DFT results

We ran r2SCAN on Pd₂TlZr (Fm3̄m) and found that its magnetic moment per atom is 0.00 μB/atom.
When GdH₂Ir (Cmcm) is calculated with r2SCAN (remark: the magnetic order is undecided), the magnetic moment per atom is 0.00 μB/atom.